Crystal; Space group; System; Functional; Computed band gap [eV]
hexagonal Hf2OsAl3; P63/mmc; -; AM05; 0.00
tetragonal Lu2InGa2N5; I4mm; -; HSE06; 1.53
tetragonal Pd10InHgSe2; I4/mmm; +1% biaxial strain in the (001) plane; OFR2; 0.00
tetragonal HfAuGeSi; P4/nmm; -; OFR2; 0.00
Ac2SeH4; R-3m; on the lattice of Ac2SH4; DSH; 3.94
orthorhombic C2Cl4N3P; Cmcm; -1% uniaxial strain along [001]; HSE06+D3; 4.95
monoclinic Au3Ag6In2; C2/m; -; HSE12s+SOC; 0.00
monoclinic Na2Li2TiS2O2; C2/m; -; HSE06; 1.08
tetragonal WZnAl2; I-4m2; -; r2SCAN; 0.00
tetragonal La2Ir3NiP4; P-4m2; +2.4% shear strain between [110] and [001]; PBEsol+DMFT; 0.00
trigonal Ti2Pt2Se5Te3; P3m1; -; rev-vdW-DF2; 0.00
MnFeCo20Ni2; Amm2; -; HSE06; 0.00